{"compound": "alpha-quartz silica", "system": "K_i-Ge_Si pair, charge 0, spin 1/2, about C1 symmetry, nucleus: O with 1 Si at 1.59 Å, 1 Ge at 1.90 Å and 1 K at 2.56 Å, 1.9 Å from the atom with the most spin", "method": "r²SCAN on HSE06 geometries", "remark": "this charge is never the stable one; in a test radical the isotropic part was over 25% off the all-electron value", "isotropic hyperfine interaction with the oxygen-17 nucleus [MHz]": -156, "¹⁷O dipolar hyperfine coupling T (A∥ = a_iso + 2T) [MHz]": -26.5}
{"compound": "o-hafnium oxide", "space_group": "Pca2_1", "system": "Ta_Hf-Sc_Hf pair, charge +1, spin 1/2, about C1 symmetry, nucleus: O with 3 Hf at 2.04 to 2.15 Å, 2.75 Å from the atom with the most spin", "method": "PBEsol on HSE06 geometries", "remark": "the electron may be partly the host's own", "isotropic hyperfine interaction with the oxygen-17 nucleus [MHz]": -3.38, "¹⁷O dipolar hyperfine coupling T (A∥ = a_iso + 2T) [MHz]": -4.76, "¹⁷O quadrupolar coupling constant CQ [MHz]": 1.98, "Voronoi spin population of the atom [electrons]": 0.029}
{"compound": "baddeleyite (zirconia)", "system": "N_O-Ga_Zr pair, charge -1, spin 1/2, on the O site with 3 Zr at a mean 2.09 Å, about C1 symmetry, nucleus: O with 3 Zr at 2.05 to 2.17 Å, 2.8 Å from the atom with the most spin", "method": "PBEsol on HSE06 geometries", "remark": "this charge is never the stable one", "isotropic hyperfine interaction with the oxygen-17 nucleus [MHz]": -10.2, "¹⁷O dipolar hyperfine coupling T (A∥ = a_iso + 2T) [MHz]": -7.18, "¹⁷O quadrupolar coupling constant CQ [MHz]": 0.67, "Voronoi spin population of the atom [electrons]": 0.046}
{"compound": "antiferrodistortive strontium titanate", "system": "H_i-Mg_Ti pair, charge 0, spin 1/2, about C1 symmetry, nucleus: O with 1 H at 1.82 Å, 1 Ti at 1.86 Å, 1 Mg at 2.07 Å and 3 Sr at 2.71 to 2.92 Å, 2.76 Å from the atom with the most spin", "method": "DD-PBE0 on HSE06 geometries", "remark": "this charge is never the stable one; some of the distortion may be the host's own", "isotropic hyperfine interaction with the oxygen-17 nucleus [MHz]": -9.64, "¹⁷O dipolar hyperfine coupling T (A∥ = a_iso + 2T) [MHz]": -9.67, "¹⁷O quadrupolar coupling constant CQ [MHz]": 1.00, "Voronoi spin population of the atom [electrons]": 0.057}
{"compound": "rutile titanium dioxide", "space_group": "P4_2/mnm", "system": "H_i-Ga_Ti pair, charge -1, spin 1/2, about C1 symmetry, nucleus: O with 3 Ti at 1.88 to 2.04 Å, 2.04 Å from the atom with the most spin", "method": "r²SCAN on HSE06 geometries", "remark": "in a test radical the isotropic part was over 25% off the all-electron value", "isotropic hyperfine interaction with the oxygen-17 nucleus [MHz]": 3.44, "¹⁷O dipolar hyperfine coupling T (A∥ = a_iso + 2T) [MHz]": -1.74}
{"compound": "alpha-alumina", "space_group": "R-3c", "system": "V_O-Ga_Al pair, charge +1, spin 1/2, about C1 symmetry, nucleus: O with 3 Al at 1.83 to 1.98 Å and 1 Ga at 2.05 Å, 2.05 Å from the atom with the most spin", "method": "DD-PBE0 on HSE06 geometries", "remark": "this charge is never the stable one", "isotropic hyperfine interaction with the oxygen-17 nucleus [MHz]": -36.9, "¹⁷O dipolar hyperfine coupling T (A∥ = a_iso + 2T) [MHz]": -8.06, "¹⁷O quadrupolar coupling constant CQ [MHz]": 2.91, "Voronoi spin population of the atom [electrons]": 0.048}
{"compound": "β-Ga2O3", "space_group": "C2/m", "system": "N on O's site next to Zn on Ga's site, charge +2, spin 1, on the Ga site with 4 O at a mean 1.84 Å and the O site with 3 Ga at a mean 1.91 Å, about C1 symmetry, nucleus: O with 1 N at 1.27 Å and 1 Ga at 2.05 Å, 1.27 Å from the atom with the most spin", "method": "PBEsol on HSE06 geometries", "remark": "the ground state is unsure", "isotropic hyperfine interaction with the oxygen-17 nucleus [MHz]": -8.99, "¹⁷O dipolar hyperfine coupling T (A∥ = a_iso + 2T) [MHz]": 18.5, "¹⁷O quadrupolar coupling constant CQ [MHz]": -7.74, "Voronoi spin population of the atom [electrons]": 0.432}
{"compound": "ZrSiO4", "space_group": "I41/amd", "system": "vacancy of O next to a vacancy of O, charge -1, spin 1/2, about C2 symmetry, nucleus: O with 1 Si at 1.61 Å and 2 Zr at 2.21 to 2.24 Å, 2.24 Å from the atom with the most spin, mean of 2 alike", "method": "r²SCAN on HSE06 geometries", "remark": "this charge is never the stable one; in a test radical the isotropic part was over 25% off the all-electron value", "isotropic hyperfine interaction with the oxygen-17 nucleus [MHz]": -0.17, "¹⁷O dipolar hyperfine coupling T (A∥ = a_iso + 2T) [MHz]": -1.49}
{"compound": "HfZrO4", "space_group": "Pc", "system": "Sc on Hf's site next to Y on Hf's site, polar orthorhombic phase, Hf and Zr in alternate (001) planes, charge -1, spin 1/2, about C1 symmetry, nucleus: O with 2 Hf at 2.05 to 2.13 Å and 1 Zr at 2.17 Å, 4.96 Å from the atom with the most spin", "method": "PBEsol on HSE06 geometries", "remark": "this charge is never the stable one", "isotropic hyperfine interaction with the oxygen-17 nucleus [MHz]": -3.45, "¹⁷O dipolar hyperfine coupling T (A∥ = a_iso + 2T) [MHz]": -8.03, "¹⁷O quadrupolar coupling constant CQ [MHz]": 0.77, "Voronoi spin population of the atom [electrons]": 0.051}
{"compound": "quartz-type germanium dioxide", "system": "V_O-Y_Ge pair, charge 0, spin 1/2, about C1 symmetry, nucleus: O with 2 Ge at 1.79 to 1.82 Å and 1 Y at 2.62 Å, part of the defect, 1.82 Å from the atom with the most spin", "method": "r²SCAN on HSE06 geometries", "remark": "this charge is never the stable one; in a test radical the isotropic part was over 25% off the all-electron value", "isotropic hyperfine interaction with the oxygen-17 nucleus [MHz]": -61.8, "¹⁷O dipolar hyperfine coupling T (A∥ = a_iso + 2T) [MHz]": -21.4}
{"compound": "wurtzite ZnO", "space_group": "P63mc", "system": "Li on Zn's site next to Na on Zn's site, charge -1, spin 1/2, about C1 symmetry, nucleus: O with 4 Zn at 1.95 to 1.99 Å, 3.0 Å from the atom with the most spin", "method": "hybrid DFT (HSE06)", "isotropic hyperfine interaction with the oxygen-17 nucleus [MHz]": -2.00, "¹⁷O dipolar hyperfine coupling T (A∥ = a_iso + 2T) [MHz]": -4.49, "¹⁷O quadrupolar coupling constant CQ [MHz]": -0.41, "nuclear quadrupole coupling asymmetry η": 0.44, "Voronoi spin population of the atom [electrons]": 0.023, "l = 1 component of the spin population in the atom's PAW sphere [electrons]": 0.022}
{"compound": "A-lanthanum oxide", "system": "O_i-O_i pair, charge -1, spin 1/2, about C1 symmetry, nucleus: O with 1 O at 1.44 Å and 4 La at 2.47 to 3.11 Å, part of the defect, 4.31 Å from the atom with the most spin", "method": "r²SCAN on HSE06 geometries", "remark": "this charge is never the stable one; in a test radical the isotropic part was over 25% off the all-electron value", "isotropic hyperfine interaction with the oxygen-17 nucleus [MHz]": -0.57, "¹⁷O dipolar hyperfine coupling T (A∥ = a_iso + 2T) [MHz]": 0.28}